{"formula": "orthorhombic Al2CaNi", "sg": "Cmcm, no. 63", "xc": "DFT (r2SCAN)", "energy of formation [eV per atom]": -0.50}
{"formula": "hexagonal AgIn2O4Rb", "sg": "P-6m2, no. 187", "xc": "DFT (r2SCAN)", "density [g/cm³]": 6.68, "energy above competing phases [meV/atom]": -1, "cohesive energy [eV/atom]": 3.95}
{"formula": "TmAgS2", "sg": "Pnma", "xc": "derived from a search for surface states (r2SCAN)", "remark": "may differ on a face or cut of like energy; 4f levels left out", "share of the crystal's semilocal gap that the face keeps [%]": 100}
{"formula": "trigonal Be3Cu2Ni4Si3", "sg": "P-3m1, no. 164", "xc": "DFT (r2SCAN)", "density [g/cm³]": 6.49, "energy above competing phases [meV/atom]": 39, "cohesive energy [eV/atom]": 4.67, "states at Fermi level [per eV per atom]": 0.26}